At the DFT-LDA level, wurtzite GaN with 16.7% Sc on the cation sublattice (stress-free, single Ga₄₀Sc₈N₄₈ special quasirandom structure, collective polarization reversal through the hexagonal-BN-like intermediate) (remark: the same calculation in r2SCAN+rVV10 missed its lab check; real films switch at far lower fields) shows an intrinsic coercive field for forward switching, from the steepest slope of the energy path of 29.8 MV/cm and an intrinsic coercive field from max. dE/dP along the path, backward switching of 29.9 MV/cm.
According to r2SCAN+rVV10, one H2 molecule on free-standing monolayer 1H-MoS2 with one Mo vacancy (remark: r2SCAN+rVV10 missed its lab check on the few such cases measured; the molecule can also react with the sheet) has an energy of the physisorbed state relative to the separated adsorbate and surface of -0.037 eV.
At the rev-vdW-DF2 level, SiIN(CH₃)₂_ads → SiN(CH₃)₂_ads + I_ads on silicon-terminated tetragonal MoSi₂(112) (remark: not checked against measurements) shows a reaction energy E_rxn, non-interacting separate adsorbates of -0.08 eV.
According to r2SCAN on HSE06 geometries, a Si–N defect pair (Si(Hf)–Nᵢ) in monoclinic HfO₂ (P2₁/c) (charge 0, spin 1/2, about C1 symmetry, nucleus: Hf with 7 O at 2.03 to 2.36 Å and 1 N at 2.77 Å, 2.77 Å from the atom with the most spin) (remark: this charge is never the stable one; the isotropic part lacks core polarization) has an isotropic hyperfine coupling constant of ¹⁷⁷Hf of 23.3 MHz and a ¹⁷⁷Hf anisotropic hyperfine parameter b (A∥ = a + 2b) of 2.47 MHz.
At the DD-RSH-CAM level, substitutional W on the Te site (W(Te)) in paratellurite (TeO₂) shows a closest tungsten–oxygen distance, charge state +2 of 1.70 Å, a W off-site displacement, q = +2 of 0.11 Å, a closest tungsten–oxygen distance, charge state 0 of 1.71 Å and a W off-site displacement, q = 0 of 0.13 Å.
According to LAK on r2SCAN geometries, a metal with a share of the trapped electrons at an O vacancy holding one H (charge -1; with two electrons trapped on metals) in amorphous InGaO_x (In/Ga = 1/2) (remark: such values missed their lab check, which had only other elements; a learned potential made the glass; some sites may ionize in a larger cell; most sites are probably less stable than at charge +1) has a ¹¹⁵In NMR quadrupolar coupling magnitude abs(C_Q), averaged over 8 In sites of 301 MHz, an unsigned quadrupolar coupling C_Q of the ¹¹⁵In nucleus, lowest value among 8 sites where the species is In of 183 MHz, an upper end of the range of ¹¹⁵In C_Q magnitudes at 8 indium sites of 491 MHz and a ¹¹⁵In C_Q magnitude std. dev. (1σ, 8 In sites) of 101 MHz.
At the transition-state theory on rev-vdW-DF2//r2SCAN+rVV10 level, the reaction GeH3SiH3(g) → GeH2SiH3* + H* (dissociative adsorption) at the two atoms of one dimer (bare Si and bare Si) on clean silicon (001) surface with the 2×1 reconstruction (A_cell = 2.36 nm²) (remark: r2SCAN+rVV10 missed its lab check on barriers) shows a log10 reaction rate (s⁻¹ per free site, from the gas, 1 Torr, 400 °C) of 3.9, a log10 reaction rate (s⁻¹ per free site, from the gas, 1 Torr, 600 °C) of 3.4, a log10 reaction rate (s⁻¹ per free site, from the gas, 1 Torr, 800 °C) of 3.1, a log10 reaction rate (s⁻¹ per free site, from the gas, 1 Torr, 1000 °C) of 2.9, a base-10 log of the elementary-step rate constant, in s⁻¹, from the adsorbed initial state at 400 °C of 10.2 and a base-10 log of the elementary-step rate constant, in s⁻¹, from the adsorbed initial state at 600 °C of 10.7.
According to r2SCAN+rVV10, EtCOOH adsorbed on bare Mo(110) (molecular adsorbate, areal density 0.89 nm⁻²) has a Q_Bader(adsorbate), net of -1.04 e and a ΔΦ_ads of -0.74 eV.
According to B3LYP-D4/C-PCM, the second intermediate in the aqueous cleavage of the Si-O bond of Si(OH)3-OHf(OH)3 (a cluster model of a silicate of Hf) by HF with H3O⁺ (3 further explicit waters, etchant at 1 mol/L, its parts already together, associative path; at this point: adduct) has a Si-O bond distance (bond to the leaving group) of 1.842 Å, a silicon–fluorine distance in the new bond of 1.709 Å and an angle between the newly formed bond and the leaving-group bond of 180 degrees.
According to CCSD(T)//ωB97X-D3(BJ), the gas-phase diatomic CaO dissociating to Ca + O (remark: not checked against measurements) has a BDE at 0 K of 3.94 eV.
At the LAK on r2SCAN geometries level, an O atom (bonded to 1 Ga and 3 Zn; 3.60 Å from the defect) at interstitial H (charge +1; as a hydroxyl; nearest metals Zn at 2.4 Å, Zn at 2.4 Å, Zn at 2.5 Å, Ga at 2.6 Å and Ga at 2.7 Å) in amorphous GaZnO_x (Ga/Zn = 1/1) (remark: such values missed their lab check; a learned potential made the glass; includes a lasting rearrangement of the glass) shows a ¹⁷O QCC (C_Q) of 1.65 MHz.
According to HSE06 ΔSCF on r2SCAN+rVV10 geometries, a C atom (bonded to 3 H and Si; one of 3 alike) of intact adsorbed trimethyl(pyrrolidino)silane on dried a-SiO₂ with strained, exposed Si atoms and 1.4 free OH groups per nm² (0.69 nm⁻² coverage) (remark: its lab check passed, but had no case like this; one small patch, and a learned potential made the glass; the surface is metastable, as it has a lower form) has a C 1s core-electron binding energy (CEBE) from the adsorbate-free substrate's vacuum level on a scale anchored to one measured line of 290.44 eV.